Calculations on ScCo<sub>3</sub>B<sub>2</sub> in P6/mmm, No. 191 with r2SCAN meta-GGA yield a density of states within about 0.2 eV of the Fermi level of 0.526 states/eV per atom, a Drude plasma energy (mean over directions) of 4.413 eV, a Drude plasma energy (in the basal plane) of 2.421 eV, a Drude plasma energy (along c) of 6.835 eV, a resistivity times mean free path, ρλ (mean over directions) of 10.48 10⁻¹⁶ Ω m² and a resistivity times mean free path, ρλ (in the basal plane) of 28.35 10⁻¹⁶ Ω m².

Calculations on Ti<sub>2</sub>InC MAX phase (-0.75% uniaxial strain along [0001]) with r2SCAN+SOC yield a density of states within about 0.2 eV of the Fermi level of 0.292 states/eV per atom, an energy relative to the unstrained cell of 0.675 meV/atom and a uniaxial stress, positive in tension of -1.910 GPa.

With r2SCAN meta-GGA, we obtain for W<sub>3</sub>Ti in P4/mmm, No. 123 a density of states within about 0.2 eV of the Fermi level of 0.890 states/eV per atom, a mean Fermi velocity of 5.001 10⁵ m/s, a shear modulus (Hill average) of 71.69 GPa, a Young's modulus (Hill average) of 196.9 GPa, an elastic constant C11 of 350.4 GPa and an elastic constant C12 of 211.2 GPa.

Calculations on YScCuAg in P4mm, No. 99 with HISS+SOC yield a density of states within about 0.2 eV of the Fermi level of 0.529 states/eV per atom and a mean Fermi velocity of 5.081 10⁵ m/s.

With vdW-DF-cx, we obtain for Ti<sub>3</sub>Cu<sub>2</sub>Al in P4/mmm, No. 123 a density of states within about 0.2 eV of the Fermi level of 1.028 states/eV per atom.

With TM, we obtain for L10 VPt a density of states within about 0.2 eV of the Fermi level of 0.674 states/eV per atom and a mean Fermi velocity of 4.617 10⁵ m/s.

Calculations on LaPtZnAl2 in I4mm (on the lattice of SrPtZnAl2) with AM05+SOC yield a density of states within about 0.2 eV of the Fermi level of 0.604 states/eV per atom.

Calculations on La<sub>2</sub>ZrN<sub>3</sub> in P-3m1, No. 164 with BLYP yield a density of states within about 0.2 eV of the Fermi level of 0.268 states/eV per atom.

Calculations on YNbGa in P4/nmm, No. 129 (on the lattice of YNbSi) with OFR2 yield a density of states within about 0.2 eV of the Fermi level of 0.663 states/eV per atom.

Calculations on TiRh4Zn2Ga in P4/mmm with r2SCAN+D3(BJ) yield a density of states within about 0.2 eV of the Fermi level of 0.198 states/eV per atom.

Calculations on Cu<sub>2</sub>CdVS<sub>2</sub>Se<sub>2</sub> in Fmm2, No. 42 (on the lattice of Cu2CdSnS2Se2) with WC yield a density of states within about 0.2 eV of the Fermi level of 0.406 states/eV per atom, a spin polarisation near the Fermi level of 99.66 % and a largest spin moment on one atom of 1.298 μB.

With OFR2, we obtain for Ni3Ga in Pm-3m a density of states within about 0.2 eV of the Fermi level of 0.737 states/eV per atom, a mean Fermi velocity of 2.687 10⁵ m/s, a spin polarisation near the Fermi level of -54.17 % and a largest spin moment on one atom of 0.299 μB.

Calculations on MgGa<sub>3</sub> in Pm-3m, No. 221 with SCAN yield a density of states within about 0.2 eV of the Fermi level of 0.326 states/eV per atom.

With r2SCAN+SOC, we obtain for LaPdSn in P-6m2, No. 187 a density of states within about 0.2 eV of the Fermi level of 0.423 states/eV per atom and a mean Fermi velocity of 5.038 10⁵ m/s.

Calculations on Ca2Mg3Ag in R-3m with optPBE-vdW (remark: doubtful) yield a density of states within about 0.2 eV of the Fermi level of 0.678 states/eV per atom.

Calculations on SrAgZnAl<sub>2</sub> in Imm2, No. 44 with WC yield a density of states within about 0.2 eV of the Fermi level of 0.494 states/eV per atom.